tetragonal Sc2RuFeO6 (scandium ruthenium iron oxide) (P4/mmm, No. 123) / r2SCAN meta-GGA / electronic density of states near the Fermi level (within about 0.2 eV) 0.354 states/eV per atom / spin polarization P close to the Fermi level -55.19 % / maximum spin magnetic moment on a single atom 3.862 μB
tetragonal MgIn2Se4 (magnesium indium selenide) (P-42m, No. 111) / r2SCAN meta-GGA / conduction-band effective mass 0.17 m₀
trigonal V5S4Se6 (P3m1, No. 156) / PBEsol+DMFT / calculated bandgap 0.00 eV
tetragonal XeF2 (I4/mmm, No. 139), under 4 GPa / rVV10 / volume 17.9 A^3/atom